First-principles data

According to HSE06 hybrid DFT, Al5In3Sb4As4 (Cm, No. 8) has an average distance from In to its 4 nearest neighbors of 2.721 Å.
According to HSE06 hybrid DFT, Ag2Cd4InGaSe8 (Amm2) has an average distance from In to its 4 nearest neighbors of 2.586 Å.
According to DFT (PBEsol), YInGa2Al2N6 (C2) has an average distance from In to its 4 nearest neighbors of 2.155 Å and an average distance from Y to its 4 nearest neighbors of 2.198 Å.
At the r2SCAN meta-GGA level, In3Ga5As7Sb (Pm, No. 6) shows an average distance from In to its 4 nearest neighbors of 2.648 Å.
According to HSE06+D3, In5GaSe6 (Cm, No. 8) has an average distance from In to its 4 nearest neighbors of 2.665 Å.
At the HSE06+D3 level, Al3In2GaSe6 (Cm, No. 8) shows an average distance from In to its 4 nearest neighbors of 2.657 Å and an average distance from Al to its 4 nearest neighbors of 2.474 Å.
According to r2SCAN meta-GGA, In2Al3O8 (C2/m, No. 12) has an average distance from In to its 4 nearest neighbors of 2.144 Å.
According to HSE06 hybrid DFT, Ga6In2As7Sb (Cm, No. 8) has an average distance from In to its 4 nearest neighbors of 2.635 Å.
At the r2SCAN meta-GGA level, InGaAlAsSb2 (P1, No. 1) shows an average distance from In to its 4 nearest neighbors of 2.745 Å.